DFT results

| Crystal | Space group | Case | Theory | Quadrupole coupling eQVzz/h of ¹⁴N [MHz] | Net spin on the atom (in its Voronoi cell) [electrons] |
|---|---|---|---|---|---|
| wurtzite AlN | P63mc | Mg on Al's site next to a vacancy of Al, charge -1, spin 3/2, about Cs symmetry, nucleus: N with 3 Al at 1.86 to 1.89 Å, 3.49 Å from the atom with the most spin, mean of 2 alike | r²SCAN on HSE06 geometries | 4.85 | 0.730 |
| wurtzite gallium mononitride | - | defect pair of an indium atom occupying a gallium lattice site and a zinc atom occupying a gallium lattice site (In_Ga–Zn_Ga), charge 0, spin 1/2, about Cs symmetry, nucleus: N with 3 Ga at 1.94 to 1.95 Å and 1 Zn at 2.13 Å, with the most spin | r²SCAN on HSE06 geometries | 1.37 | 0.286 |
| hexagonal boron nitride | - | defect pair of nitrogen on the boron site and a boron vacancy defect (N_B–Vac_B), at the measured lattice, charge -2, spin 1/2, about C1 symmetry, nucleus: N with 3 N at 1.29 to 1.42 Å, part of the defect and with the most spin | r²SCAN on HSE06 geometries | -6.04 | 0.380 |